| Formula | Symmetry | Theory | Mean Bader basin volume (Ag) [Å³] | Mean Bader basin volume (Mn) [Å³] | Mean Bader basin volume (Cl) [Å³] |
|---|---|---|---|---|---|
| AgMnCl₅ | #9 | r2SCAN+U+rVV10 | 17.4 | 9.8 | 27.3 |